Simulation summary

compound	system	theory	remark	result
methylated amorphous SiO2 (a model of SiOCH), with 2.8 Si-CH3 and 1.4 OH per nm²	reaction O-H* + Hf(NMe2)4 → O-Hf(NMe2)3* + HNMe2 (Hf(NMe2)4 = tetrakis(dimethylamido)hafnium) at a full inhibitor layer of bis(dimethylamino)dimethylsilane (bound by SiMe2(NMe2)2 + H* → SiC4H12N* + C2H7N; 0.7 per nm²), 1.45 nm² cell	r2SCAN+rVV10	not checked against measurements; one patch of a glass that a learned potential made; the slab may have a lower form; the top may be a constrained point on the way into the layer	ΔE‡ relative to the separated reactants -0.31 eV
bare W(110) surface	reaction Ta(NMe2)5 → Ta(NMe2)4* + NMe2* (Ta(NMe2)5 = pentakis(dimethylamido)tantalum) at a full inhibitor layer of butanethiol (bound by BuSH → C4H9* + S* + ½ H2; 2.7 per nm²), 1.48 nm² cell	rev-vdW-DF2//r2SCAN+rVV10	not checked against measurements; an unconfirmed saddle; the inhibitors move aside, over an unknown barrier	ΔE‡ relative to the separated reactants 1.24 eV; activation barrier from the adsorbed state 2.06 eV; change in transition-state energy on inhibition, inhibited minus uninhibited, most favourable site on each surface 3.28 eV
bare Ru(0001)	reaction AlCl3 → AlCl2* + Cl* at a full inhibitor layer of (dimethylamino)trimethylsilane (bound by SiMe3(NMe2) → SiC5H14N* + ½ H2; 1.9 per nm²), 1.57 nm² cell	optB88-vdW//r2SCAN+rVV10	not checked against measurements; the inhibitors move aside, over an unknown barrier; the top may be a constrained point on the way into the layer	ΔE‡ relative to the separated reactants 0.02 eV; change in transition-state energy on inhibition, inhibited minus uninhibited, most favourable site on each surface 2.22 eV
bare monoclinic ZrO2(-111)	reaction Hf(NEtMe)4 → Hf(NEtMe)3* + NEtMe* (dissociative adsorption), 1.33 nm² cell	rev-vdW-DF2//r2SCAN+rVV10	r2SCAN+rVV10 missed its lab check on barriers; a lower path may exist; crowded by its periodic images	ΔETS with reactants at infinite separation as reference -2.06 eV; ΔE‡_rev 0.27 eV
amorphous HfO₂ with 6.7 OH per 100 Å² of surface	reaction TiCl4 → TiCl3* + Cl*, 1.19 nm² cell	HSE06-D3(BJ)//r2SCAN+rVV10	r2SCAN+rVV10 missed its lab check on barriers; a lower path may exist; a proton moves first, over the path's highest saddle; one patch of a glass that a learned potential made; other bonds change too	transition-state energy (relative to the separated reactants, after a proton's move) -1.88 eV
bare Cu(111) surface	reaction CoCp2 → C10H9Co* + H* (by C-H scission; CoCp2 = bis(cyclopentadienyl)cobalt) at a full inhibitor layer of acetic acid (bound by AcOH → C2H3O2* + ½ H2; 6.7 per nm²), less one molecule per cell,, 1.48 nm² cell	rev-vdW-DF2//r2SCAN+rVV10	not checked against measurements; the inhibitors move aside, over an unknown barrier	ΔE‡ relative to the separated reactants 1.40 eV; activation barrier from the adsorbed state 2.10 eV; change in transition-state energy on inhibition, inhibited minus uninhibited, most favourable site on each surface 1.40 eV; ΔE, separated reactants → adsorbed products 0.87 eV
β-Si3N4(0001) with 6.0 OH and 6.0 NH per nm²	reaction N-H* + Hf(NMe2)4 → N-Hf(NMe2)3* + HNMe2 (Hf(NMe2)4 = tetrakis(dimethylamido)hafnium) at a full inhibitor layer of bis(dimethylamino)dimethylsilane (bound by SiMe2(NMe2)2 + H* → SiC4H12N* + C2H7N; 2.0 per nm²), less one molecule per cell,, 1.50 nm² cell	r2SCAN+rVV10	not checked against measurements; an unconfirmed saddle; other bonds change too; the slab has a lower form	ΔE‡ relative to the separated reactants 0.68 eV; activation barrier from the adsorbed state 1.84 eV; change in transition-state energy on inhibition, inhibited minus uninhibited, most favourable site on each surface 1.03 eV
amorphous Al2O3 with 7.2 OH per nm²	reaction MoCl5 → MoCl4* + Cl* at a full inhibitor layer of CF3C2H4SH (bound by CF3C2H4SH + OH* → C3H4SF3* + H2O; 2.7 per nm²), less one molecule per cell,, 1.11 nm² cell	r2SCAN+rVV10	not checked against measurements; from a constrained structure, not a true saddle; one patch of a glass that a learned potential made; the slab has a lower form	ΔE‡ relative to the separated reactants -0.59 eV; activation barrier from the adsorbed state 1.35 eV; change in transition-state energy on inhibition, inhibited minus uninhibited, most favourable site on each surface 1.17 eV